Calculated properties

formula; symmetry; case; functional; remark; result
clean (0001) surface of ruthenium; -; "surface Ru atom (bonded to 9 Ru, and to O of the adsorbate; 0.1 Å above the adsorbate-free surface's top heavy atom; one of 3 alike) beside adsorbed atomic O, adsorbed at an areal density of 0.99/nm²"; r²SCAN+rVV10; -; "shortest Ru–Ru bond length 2.58 angstrom; longest Ru–Ru bond length 2.87 angstrom; Ru–O bond length to the adsorbate 1.98 angstrom"
amorphous Zr2Al2O7; -; reaction Zr-O + H2O → Zr-OH + H-O of one molecule with one Zr-O bond, at one 2.23 Å bond picked for a low transition state, with the attacked Zr bonded to 7 O, and the leaving O to 3 Zr at angles of 87° and 146° to the bond; PBE0-D3(BJ) on r²SCAN+rVV10 geometries; "a learned potential made the glass; the molecule falls apart with no barrier"; calculated E_g (supercell, Γ, product state) 6.23 eV
Y-substituted polar orthorhombic Hf₀.₅Zr₀.₅O₂ with Y on 12.5% of cation sites and 3.12% of the O sites vacant to compensate it; -; (111) thin film under -2% biaxial strain, one quasirandom Hf₁₄Zr₁₄Y₄O₆₂ supercell; DFT-PBEsol; not checked against measurements; "tr(ε^S)/3 (static, relative) 24.2; static relative permittivity ε_r along the film normal at constant strain 25.0; ⟨ε_∞⟩ 5.15; ε_aa(0) at fixed strain, a being the long axis 20.8; static relative permittivity ε_r along the b axis at constant strain 24.8; static k value along the polar c axis at fixed strain 26.9"
(101) platinum monosilicide surface; No. 62; outer planes as cut: Pt/Pt/Si/Si at depths of 0.0/0.1/0.2/0.9 Å, axes: 5.7 × 3.6 × 6.0 Å; rev-vdW-DF2; not checked against measurements; surface energy per unit area 1.48 J/m²
clean TiN (100) facet; -; "bis(ethylcyclopentadienyl)ruthenium adsorbed on a full inhibitor layer of chlorotrimethylsilane (bound by SiMe3Cl → SiC3H9* + Cl*; 2.2 per nm²), less one molecule per cell,, supercell area of 1.78 nm²"; r²SCAN+rVV10; -; "closest approach of the molecule's C to any surface Ti atom 2.75 angstrom; z-position of the precursor Ru relative to the top heavy atom of the undisturbed layer 0.4 angstrom; net Bader charge of the adsorbed molecule 0.03 e"
gas-phase dissociative electron attachment e⁻ + WO2(OEt)2 → WO2(OEt)⁻ + OEt; -; -; PBE0-D3(BJ)//ωB97X-D3(BJ); "not checked against measurements; a structure keeps a stray imaginary mode"; thermochemical threshold E_th(0 K) 2.57 eV
amorphous SiO₂ surface with OH at an areal density of 4.1 nm⁻²; -; "F atom (bonded to Ti; accepting an H bond from O; one of 4 alike) of intact adsorbed TiF4, adsorbed at an areal density of 0.69/nm²"; r²SCAN ΔSCF on r²SCAN+rVV10 geometries; "not checked against measurements; one small patch, and a learned potential made the glass; the surface is metastable, as it has a lower form"; "F 1s binding energy shift relative to F bonded to Ti in gas-phase TiF₄ -2.31 eV; initial-state term of ΔE_B(F 1s) relative to F attached to Ti in TiF₄ gas -1.41 eV; F 1s core-level shift minus its initial-state part, relative to F bonded to Ti in gas-phase TiF₄ -0.90 eV"
Cl-covered Si(111) with one Cl adsorbed on each first-layer Si atom; -; recoil ejection of SiCl from the surface, kick 50° from the outward normal at a random open azimuth to the group SiCl as a whole, which has 3 Si-Si bonds to the surface and whose Si lies 2.06 Å below the highest atom, 1.15 nm² cell at 0 K; PBEsol on r²SCAN geometries; the same calculation in r2SCAN missed its lab check on differences between elements' cohesive energies; unrelaxed binding energy of SiCl (cost of removal as a neutral unit, all atoms fixed) 5.94 eV